With PET-OMAD-S (machine-learned potential), we obtain for InGa2P2Sb (space group #8) (remark: without LO-TO splitting) a highest phonon wavenumber at q = 0 (without LO–TO splitting) of 353 cm-1.
With rVV10, we obtain for As2OSeS (space group #1) (-0.8% biaxial strain parallel to (010)) (remark: without LO-TO splitting) a highest phonon wavenumber at q = 0 (without LO–TO splitting) of 657 cm-1.
With DFT-PBEsol, we obtain for ZnSnF6 (zinc tin fluoride) (space group #148) (-3% biaxial strain parallel to (0001)) (remark: without LO-TO splitting) a highest phonon wavenumber at q = 0 (without LO–TO splitting) of 592 cm-1.
Calculations on CsNa2CuO2 (space group I4/mmm) with PET-MAD-S 1.6+D3(BJ) (machine-learned potential) (remark: without LO-TO splitting) yield a highest phonon wavenumber at q = 0 (without LO–TO splitting) of 609 cm-1.
Calculations on RuIrGa2 intermetallic (space group #225) with DFT-PBEsol (remark: without LO-TO splitting) yield a highest phonon wavenumber at q = 0 (without LO–TO splitting) of 221 cm-1.
Calculations on La2InGa (space group P4/mmm) with DFT-r2SCAN (remark: without LO-TO splitting) yield a highest phonon wavenumber at q = 0 (without LO–TO splitting) of 120 cm-1.
Calculations on ordered Ga0.4Al0.6P0.8As0.2 (space group #44) with DFT (LDA) (remark: without LO-TO splitting) yield a highest phonon wavenumber at q = 0 (without LO–TO splitting) of 466 cm-1.
With PET-MAD-S 1.6 (machine-learned potential), we obtain for Mg2C3 (space group C2/m) (+3% biaxial strain in the (100) plane) (remark: without LO-TO splitting) a highest phonon wavenumber at q = 0 (without LO–TO splitting) of 1736 cm-1.
With MACE-MPA-0 (machine-learned potential), we obtain for Ba2Pb2As2O (space group I4/mmm) (remark: without LO-TO splitting) a highest phonon wavenumber at q = 0 (without LO–TO splitting) of 159 cm-1.
Calculations on ordered InP0.75Sb0.25 (space group #121) with GFN1-xTB (tight binding) (remark: without LO-TO splitting) yield a highest phonon wavenumber at q = 0 (without LO–TO splitting) of 337 cm-1.
Calculations on In2Ga3Sb5 (space group I-4m2) with DFT-r2SCAN (remark: without LO-TO splitting) yield a highest phonon wavenumber at q = 0 (without LO–TO splitting) of 216 cm-1.
Calculations on Hf2IrCu intermetallic (space group #225) with DFT-r2SCAN (remark: without LO-TO splitting) yield a highest phonon wavenumber at q = 0 (without LO–TO splitting) of 145 cm-1.